Calculated properties

According to r2SCAN, CsTe$_{2}$V (C2/c) has a formation enthalpy of -0.86 eV per atom.

At the r²SCAN+rVV10 level, SSe$_{5}$Sn$_{3}$ (P3m1) shows a formation enthalpy of -0.46 eV per atom.

According to LDA, InS$_{5}$ScTe (P1) (remark: doubtful: it includes the strain energy of another functional's geometry) has a formation enthalpy of -0.72 eV per atom.

According to LDA, Y2Cu2Zn (Immm) (remark: doubtful: it includes the strain energy of another functional's geometry) has a formation enthalpy of -0.27 eV per atom.

At the PET-OMat-S (machine-learned potential) level, Cr$_{3}$FeMo$_{2}$ (R$\bar{3}$m) shows a formation enthalpy of 0.06 eV per atom.

According to PBEsol, Zr6Ge2Al (P-62m) has a formation enthalpy of -0.59 eV per atom.

At the r2SCAN level, Mo6B3C (Amm2) shows a formation enthalpy of -0.20 eV per atom.

At the PET-OMat-S (machine-learned potential) level, SSc$_{2}$Se (R$\bar{3}$m) shows a formation enthalpy of -1.75 eV per atom.